Calculated properties

double perovskite LiSm2IrO6 by DFT-r2SCAN -> net non-4f magnetic moment 0.00 μB per formula unit